Computed values

We ran HSE06 hybrid DFT on a (001) film of Sc3Se (about 8 Å thick, with In for the outermost Sc) and found that its density of states within about 0.2 eV of the Fermi energy is 0.519 states/eV per atom.

We ran r2SCAN meta-GGA on the (100) surface of NbV6Mo2 in C2/m (9.1 Å film) and found that its density of states within about 0.2 eV of the Fermi energy is 1.123 states/eV per atom.

We ran BLYP on PdCu3 in I4/mmm and found that its density of states within about 0.2 eV of the Fermi energy is 0.310 states/eV per atom and its mean magnitude of the group velocity on the Fermi surface is 8.444 10⁵ m/s.

We ran DFT (PBEsol) on the MgScAu2Si2 (11-20) surface in P-6m2 (4.2 Å thin film) and found that its density of states within about 0.2 eV of the Fermi energy is 0.667 states/eV per atom.

When a freestanding sheet of PdV2Te6 in C2/m (1-layer slab) is calculated with rVV10, the density of states within about 0.2 eV of the Fermi energy is 0.633 states/eV per atom, the spin polarization near the Fermi level is 42.27 % and the largest atomic spin magnetic moment is 1.351 μ_B.

We ran DFT-LDA on the (0001) surface of Au2Ga2Sb in P63/mmc (6.4 Å film) and found that its density of states within about 0.2 eV of the Fermi energy is 0.391 states/eV per atom.

We ran r2SCAN meta-GGA on the LaIrRhSb2 (100) surface in P4/nmm (6.8 Å thin film) and found that its density of states within about 0.2 eV of the Fermi energy is 0.727 states/eV per atom.

We ran HISS on the (10-10) surface of HfAu2Al in P63/mmc (7.6 Å film) (remark: doubtful) and found that its density of states within about 0.2 eV of the Fermi energy is 0.407 states/eV per atom.

When the (100) surface of IrGa2O6 in Pnnm (9.0 Å film) is calculated with DFT (PBEsol), the density of states within about 0.2 eV of the Fermi energy is 0.565 states/eV per atom.

When a freestanding sheet of Hf5Se6Te4 in Cm (2 ML) is calculated with rVV10, the density of states within about 0.2 eV of the Fermi energy is 0.144 states/eV per atom.

We ran r2SCAN+D3(BJ) on a freestanding sheet of Ta2CSb2 in R-3m (2 ML) and found that its density of states within about 0.2 eV of the Fermi energy is 0.403 states/eV per atom.

When the Ti4WCo3 (110) surface in P4/mmm (10.7 Å thin film) is calculated with DFT (PBEsol), the density of states within about 0.2 eV of the Fermi energy is 0.975 states/eV per atom.

We ran r2SCAN meta-GGA on AgCu2Zn3 in P4/mmm and found that its density of states within about 0.2 eV of the Fermi energy is 0.237 states/eV per atom.

When a (101)-oriented slab of NiAu2Zn3 (thickness ≈ 9 Å, indices referred to the ordered cell, Pd substituted for the outermost Au) is calculated with r2SCAN meta-GGA (remark: doubtful), the density of states within about 0.2 eV of the Fermi energy is 0.354 states/eV per atom.

We ran r2SCAN meta-GGA on a (110)-oriented slab of Hf4C3N (film thickness ~11 Å, {100}-oriented with respect to the parent cubic axes, O in place of the outermost C) and found that its density of states within about 0.2 eV of the Fermi energy is 0.391 states/eV per atom.

We ran DFT (PBEsol) on a (110)-oriented slab of RuCuZn2 (about 8 Å thick, with silver in place of the outermost copper) and found that its density of states within about 0.2 eV of the Fermi energy is 0.522 states/eV per atom.

We ran r2SCAN meta-GGA on the In3SnBi (110) surface in C2/m (8.3 Å thin film) and found that its density of states within about 0.2 eV of the Fermi energy is 0.364 states/eV per atom.

When the CaAl4 (100) surface in I4/mmm (6.4 Å thin film) is calculated with PBEsol+D4, the density of states within about 0.2 eV of the Fermi energy is 0.519 states/eV per atom.

We ran DFT (PBEsol) on the CaY4Rh5 (110) surface in P4/mmm (7.2 Å thin film) and found that its density of states within about 0.2 eV of the Fermi energy is 0.713 states/eV per atom.

When the Ti5ZnGa2 (100) surface in I4/mmm (4.0 Å thin film) is calculated with r2SCAN meta-GGA, the density of states within about 0.2 eV of the Fermi energy is 1.293 states/eV per atom.

When Zn2Ga2Al3 in C2/m is calculated with BLYP, the density of states within about 0.2 eV of the Fermi energy is 0.368 states/eV per atom.

We ran DFT (PBEsol) on Ca2Rh2Sb in C2/c and found that its density of states within about 0.2 eV of the Fermi energy is 0.329 states/eV per atom, its modulus of rigidity (Hill average) is 34.24 GPa, its Young's modulus (Voigt–Reuss–Hill average) is 89.89 GPa, its Voigt-Reuss-Hill Poisson ratio ν_VRH is 0.313, its isotropic aggregate VP is 4.456 km/s and its polycrystalline transverse sound velocity is 2.326 km/s.

We ran r2SCAN meta-GGA on CaNi2In2 in I4/mmm and found that its density of states within about 0.2 eV of the Fermi energy is 0.613 states/eV per atom.

We ran DFT (PBEsol) on NbRuCo in P63/mmc and found that its density of states within about 0.2 eV of the Fermi energy is 0.736 states/eV per atom, its modulus of rigidity (Hill average) is 109.9 GPa, its Young's modulus (Voigt–Reuss–Hill average) is 290.3 GPa, its elastic stiffness c11 is 460.5 GPa, its elastic stiffness c12 is 193.9 GPa and its elastic stiffness c13 is 163.9 GPa.